Computed values

PbSnS2 (Amm2), (010) surface, 8.2 Å film / r²SCAN / mean nearest-neighbour distance: 2.623 Å / vertical distance between the film's topmost and bottommost nuclei: 6.615 Å / minimum interatomic distance: 2.488 Å
CoFe3Ni2(0 1 0) surface (#12), 3.6 Å film / GGA-PBE / mean nearest-neighbour distance: 2.417 Å / vertical distance between the film's topmost and bottommost nuclei: 1.776 Å / minimum interatomic distance: 2.403 Å
CSi3(11-20) surface (#160), 3.4 Å film / GGA-PBE / mean nearest-neighbour distance: 1.915 Å / vertical distance between the film's topmost and bottommost nuclei: 2.737 Å / minimum interatomic distance: 1.772 Å
orthorhombic indium monosulfide(0 1 0) surface, 10.7 Å film / GGA-PBEsol / mean nearest-neighbour distance: 2.572 Å / vertical distance between the film's topmost and bottommost nuclei: 7.984 Å / minimum interatomic distance: 2.531 Å
C11b CuHf2(1 0 0) surface, 4.7 Å film / GGA-PBEsol / mean nearest-neighbour distance: 2.736 Å / vertical distance between the film's topmost and bottommost nuclei: 2.934 Å / minimum interatomic distance: 2.726 Å
AgCuNiSn(1 1 0) surface (#216), 6.7 Å film / GGA-PBE / mean nearest-neighbour distance: 2.650 Å / vertical distance between the film's topmost and bottommost nuclei: 4.766 Å / minimum interatomic distance: 2.573 Å
tetragonal silver indium sulfide(1 1 0) surface, 4.1 Å film / GGA-PBEsol / mean nearest-neighbour distance: 2.409 Å / vertical distance between the film's topmost and bottommost nuclei: 2.965 Å / minimum interatomic distance: 2.395 Å
A7 antimony(11-20) surface, 8.8 Å film / GGA-PBE / mean nearest-neighbour distance: 2.896 Å / vertical distance between the film's topmost and bottommost nuclei: 6.357 Å / minimum interatomic distance: 2.876 Å
potassium hexachloromolybdate(IV) (K2MoCl6) (#225), (1 1 1) face, 11.2 Å film / GGA-PBEsol / mean nearest-neighbour distance: 2.576 Å / vertical distance between the film's topmost and bottommost nuclei: 8.364 Å / minimum interatomic distance: 2.357 Å
CoRuSi4(1 1 0) surface (#12), 10.7 Å film / GGA-PBEsol / mean nearest-neighbour distance: 2.293 Å / vertical distance between the film's topmost and bottommost nuclei: 9.818 Å / minimum interatomic distance: 2.188 Å
boron nitride (BN) (#216), (1 1 0) face, 9.0 Å film / GGA-PBE / mean nearest-neighbour distance: 1.527 Å / vertical distance between the film's topmost and bottommost nuclei: 7.686 Å / minimum interatomic distance: 1.460 Å
Ag2Na2OTe(1 0 0) surface (#35), 12.2 Å film / GGA-PBE / mean nearest-neighbour distance: 2.226 Å / vertical distance between the film's topmost and bottommost nuclei: 8.584 Å / minimum interatomic distance: 2.070 Å